Formula  Space group  Case  Functional  Remark  Result  measured
Ba$_{4}$F$_{4}$I$_{3}$Cl  I4mm, #107  -  SevenNet-l3i5 (machine-learned potential)  -  compression modulus 18 GPa  -
ZrTa4C5  C2/m  (100) surface, 4.6 Å film  DFT-r2SCAN  doubtful: it includes the strain energy of another functional's geometry  surface energy 3.92 J m⁻²  -
(001) C49 TiSi$_{2}$ surface  Cmcm, #63  7.2 Å slab  BLYP  doubtful: it includes the strain energy of another functional's geometry  surface energy 1.05 J m⁻²  -
LiSbTe$_{2}$  R$\bar{3}$m, #166  (0001) biaxial strain ε$_{∥}$ = -1%, ordered-cell indexing  DFT-PBE  -  unit-cell edge length a 4.298 Å; lattice parameter c 21.31 Å  -
Ga$_{2}$CdLi  P2/m, #10  neutral Li vacancy (site 2 of 2), relative to the pure elements, supercell of 24 atoms  MACE-MPA-0 (machine-learned potential)  -  defect formation enthalpy ΔH$_{f}$ 0.84 eV  -
FeCo  -  (110) film, ~12 Å thick  DFT-r2SCAN  -  net magnetic moment μ 2.38 μB/atom  -
(110) CdAu$_{2}$Ca surface  Fm$\bar{3}$m, #225  4.9 Å slab  AM05  doubtful  average DOS within approximately ±0.2 eV of the Fermi level 0.340 states/eV per atom  -
W$_{2}$SSe$_{2}$Te  Cm, #8  sheet, 1 ML  DFT (LDA)  doubtful  E$_{vac}$ − E$_{VBM}$ 5.05 eV  -
Li3Ag  Fm-3m  -  r²SCAN+D3(BJ)  -  average DOS within approximately ±0.4 eV of the Fermi level 0.339 states/eV per atom  -
IrTiSi$_{2}$  P2$_{1}$/m, #11  -  PET-OMAD-S (machine-learned potential)  -  ΔE$_{f}$ -0.71 eV atom⁻¹  -
MoWTe$_{4}$  Pmn2$_{1}$, #31  sheet, 2-layer stack  PBE+D3(BJ)  -  average nearest-neighbour interatomic distance 2.740 Å; geometric thickness (center to center of the outermost atoms) 10.99 Å; mean interlayer d-spacing 6.833 Å  -
Mo$_{3}$SeS$_{5}$  Cm, #8  sheet, 2-layer stack  MACE-MPA-0+D3(BJ) (machine-learned potential)  -  cleavage energy 0.59 J m⁻²  -
Nb$_{2}$ZrHf$_{2}$S$_{10}$  Cm, #8  sheet, 1 ML  PBE+D3(BJ)  -  calculated VBM–CBM gap 0.00 eV  -
LaSO  Cmce  (110) surface, 10.9 Å film  DFT (LDA)  -  electron affinity (EA) 1.91 eV  -
BiSbI6  P312  sheet, 1 layer  DFT (LDA)  -  cleavage energy 0.21 J m⁻²  -
rutile WO2  P42/mnm  (001) surface, 8.0 Å film  DFT-PBE  -  work function φ 3.50 eV  WO2 (P21/c): work function = 4.95 eV
Al$_{2}$Ga$_{4}$P$_{3}$Sb$_{3}$  Cm, #8  -  HSE06@PBE  -  calculated VBM–CBM gap 0.72 eV  -
(010) Ti$_{9}$Se$_{2}$ surface  Pbam, #55  15.3 Å slab  DFT-PBEsol  -  average DOS within approximately ±0.2 eV of the Fermi level 1.288 states/eV per atom  -
(110) Ga$_{2}$PAs surface  Pmc2$_{1}$, #26  6.9 Å slab  HSE06@PBE  -  E$_{vac}$ − E$_{VBM}$ 5.55 eV  -
TaNbS3Se  P3m1  Sb substituting for Nb, 1 in 4  DFT (LDA)  -  average DOS within approximately ±0.4 eV of the Fermi level 0.538 states/eV per atom  -
In$_{2}$Pt  -  (111) film, ~15 Å thick  DFT (LDA)  -  work function φ 4.37 eV  -
LaTeF  P4/nmm, #129  Sb-for-Te substitution, substitution level 1/8  DFT-PBE  doubtful  total spin moment per cell 0.148 μ_B; maximum atom-resolved spin moment 0.043 μ_B  -
Si$_{3}$C  P3m1, #156  O-for-C substitution, substitution level 1/9  DFT-PBE  -  unit-cell edge length a 3.400 Å; lattice parameter c 5.884 Å; average bond length at the dopant site (4 nearest neighbors) 2.173 Å; atomic volume change ΔΩ/Ω$_{0}$ -0.210 %  -
(10$\bar{1}$0) 6H-ZnS surface  -  7.7 Å slab  DFT-r2SCAN  -  E$_{vac}$ − E$_{VBM}$ 5.30 eV  ZnS (phase not stated): ionisation energy = 7.5 eV (photothreshold)